r2SCAN run on tetragonal TiPd2 (space group I4/mmm, tetragonal), Cu substituting for Ti (Cu_Ti), 1/9 substitution finished: density of states within about 0.4 eV of the Fermi level = 0.584 states/eV per atom
HSE06 run on La3Pt2NiZn3 (space group P-62m), neutral Pt interstitial, 27-atom cell finished: density of states within about 0.4 eV of the Fermi level = 0.509 states/eV per atom
r2SCAN run on RuIr6Ga (space group P4/mmm), Ge substituting for Ga, 1 in 4 finished: density of states within about 0.4 eV of the Fermi level = 0.641 states/eV per atom
HSE06 run on beta-LiSn, neutral vacant Sn site (Va_Sn) (site 2 of 2), 24-atom host supercell finished: density of states within about 0.4 eV of the Fermi level = 0.234 states/eV per atom
PBEsol run on tetragonal TaPdZn2 (space group P4/mmm, tetragonal), neutral Pd on the Ta site (Pd_Ta), 32-atom host supercell finished: density of states within about 0.4 eV of the Fermi level = 0.475 states/eV per atom
r2SCAN+rVV10 run on trigonal Mn2N (space group P-31m, trigonal), O substituting for N (O_N) (site 1 of 2), 1/9 substitution finished: density of states within about 0.4 eV of the Fermi level = 0.523 states/eV per atom, spin polarisation near the Fermi level = 8.26 %, net spin moment of the cell = 45.82 μB, largest spin moment on one atom = 2.701 μB
r2SCAN+SOC run on tetragonal Pd2CuAl4 (space group P4/mmm, tetragonal), Ge substituting for Al (Ge_Al), 1/16 substitution finished: density of states within about 0.4 eV of the Fermi level = 0.276 states/eV per atom
PBEsol run on tetragonal YPdBC (space group P4/nmm, tetragonal), neutral B on the C site (B_C), 32-atom host supercell finished: density of states within about 0.4 eV of the Fermi level = 0.230 states/eV per atom
HSE06 run on trigonal La3NiIn5 (space group P31m, trigonal), neutral Ni on the In site (Ni_In) (9-fold site), 27-atom host supercell finished: density of states within about 0.4 eV of the Fermi level = 0.415 states/eV per atom
rVV10 run on trigonal ScZrN (space group P3m1, trigonal), P substituting for N (P_N), 1/9 substitution finished: density of states within about 0.4 eV of the Fermi level = 0.783 states/eV per atom
HSE06 run on tetragonal Y2Pt2Bi (space group P4/mbm, tetragonal) (remark: doubtful) finished: density of states within about 0.4 eV of the Fermi level = 0.320 states/eV per atom
vdW-DF3-opt2 run on cubic TaNi5 (space group F-43m, cubic), Cu substituting for Ni (Cu_Ni) (16-fold site), 1/20 substitution finished: density of states within about 0.4 eV of the Fermi level = 0.794 states/eV per atom
SOGGA run on tetragonal CaY2Pd (space group P4/mmm, tetragonal) finished: density of states within about 0.4 eV of the Fermi level = 1.141 states/eV per atom
LDA run on hexagonal TiAg2 (space group P6/mmm, hexagonal), Cd substituting for Ag (Cd_Ag), 1/18 substitution finished: density of states within about 0.4 eV of the Fermi level = 0.782 states/eV per atom
r2SCAN+rVV10 run on Ca2Ir3Si (space group R-3m), neutral Ca vacancy, 24-atom cell finished: density of states within about 0.4 eV of the Fermi level = 0.697 states/eV per atom
r2SCAN run on monoclinic PdHF6 (space group C2/m, monoclinic) finished: density of states within about 0.4 eV of the Fermi level = 0.656 states/eV per atom
PBEsol run on tetragonal Ti2RuB2 (space group P4/mbm, tetragonal) finished: density of states within about 0.4 eV of the Fermi level = 0.258 states/eV per atom
r2SCAN run on orthorhombic Pd3Cu13 (space group Amm2, orthorhombic) finished: density of states within about 0.4 eV of the Fermi level = 0.290 states/eV per atom
r2SCAN run on Zr6SnBi2 (space group P31m), neutral Zr vacancy (11-fold site), 27-atom cell finished: density of states within about 0.4 eV of the Fermi level = 0.510 states/eV per atom
LDA run on monoclinic Sc6GeS5 (space group C2/m, monoclinic), B substituting for S (B_S) (site 3 of 3), 1/20 substitution finished: density of states within about 0.4 eV of the Fermi level = 0.410 states/eV per atom
PBEsol run on orthorhombic MnFe5Al6 (space group Cmmm, orthorhombic) finished: density of states within about 0.4 eV of the Fermi level = 1.067 states/eV per atom, spin polarisation near the Fermi level = -49.18 %, largest spin moment on one atom = 2.358 μB
PBEsol run on orthorhombic In5N2PAs2 (space group Imm2, orthorhombic) finished: density of states within about 0.4 eV of the Fermi level = 0.052 states/eV per atom
HSE06 run on cubic Ir3Sn7 (space group Im-3m, cubic), Ni substituting for Ir (Ni_Ir), 1/12 substitution finished: density of states within about 0.4 eV of the Fermi level = 0.208 states/eV per atom
PBEsol run on Ti3Ta2Al2C3 (space group R3m), neutral Ti vacancy (site 2 of 3), 40-atom cell finished: density of states within about 0.4 eV of the Fermi level = 0.368 states/eV per atom